DFT results

crystal	symmetry	case	method	remark	result
hexagonal molybdenum mononitride	P6₃/mmc	-	r²SCAN	without LO-TO splitting	top zone-centre optical mode 601 cm⁻¹
LT-zirconium molybdate	-	-1.6% (001) biaxial strain	r²SCAN	-	longest center-to-vertex distance in the O coordination polyhedron 2.058 angstrom; lattice strain Δd/d0 of the (001) planes 1.211 %